compound & space group & method & remark & highest Γ-point phonon frequency [cm⁻¹] \\
\hline
Ti₆TaAlC₄ & P6̄m2 & PET-MAD-S 1.6 (machine-learned potential) & without LO-TO splitting & 632 \\